Formula, Method, Remark, Result
one CO2 molecule on free-standing monolayer h-BN with a triangular nine-atom hole (six B and three N) whose 9 rim atoms each carry one H, rev-vdW-DF2 on r²SCAN+rVV10 geometries, "r2SCAN+rVV10 missed its lab check on the few such cases measured; partly strain, at r2SCAN+rVV10's lattice constant; only a gas that has settled in a well meets a barrier", "transition-state energy E_TS for crossing the membrane, relative to the free gas -0.053 eV"
isolated HCl molecule on unsupported graphene with a V_6 pore (one hexagon removed) lined by 6 O atoms in place of C, HSE06-D3(BJ) on r²SCAN+rVV10 geometries, "r2SCAN+rVV10 missed its lab check on the few such cases measured; partly strain, at r2SCAN+rVV10's lattice constant", "transition-state energy E_TS for crossing the membrane, relative to the free gas 0.49 eV; ΔE‡ for passage through the sheet from the physisorption well 0.76 eV"